Calculated properties

| Compound | System | Method | Frequency of the lowest Γ-point optical mode (negative values denote imaginary frequencies) [cm^-1] | ⟨ε<sub>∞</sub>⟩ | expt. |
|---|---|---|---|---|---|
| rutile-type MgF<sub>2</sub> | +3% (001) biaxial strain | DFT (PBE) | 105.8 | 1.959 | unstrained MgF2 (rutile, P42/mnm): electronic permittivity = 1.9 |